Simulation summary

Sn2Pb2SeS3 (P4/mmm)
functional: DFT-PBE
highest zone-centre vibration of the computed cell: 122.3 cm⁻¹

Al2Ga4P3As3 (P1)
functional: DFT-r2SCAN
highest zone-centre vibration of the computed cell: 423.6 cm⁻¹